MoCl adsorbed on C-precovered Mo(110) with 5.3 C atoms per nm², surface cell area 1.12 nm² / rev-vdW-DF2 (remark: the surface itself rearranges; the layer rearranges into a higher form than its reference, and a lower one may exist; the layer has a lower arrangement that the search missed) / shortest bond from adsorbate Mo to surface Mo 2.60 Å / closest Cl(ads)–Mo(surf) contact 2.40 Å / adsorbate Mo–Cl bond length 2.49 Å
adsorbed MoON on β-phase Mo₂N(001) with a mixed Mo–N termination / rev-vdW-DF2 / shortest bond from adsorbate Mo to surface Mo 2.51 Å / closest N(ads)–Mo(surf) contact 2.07 Å / closest O(ads)–Mo(surf) contact 2.02 Å / adsorbate Mo–N bond length 1.82 Å / adsorbate Mo–O bond length 1.84 Å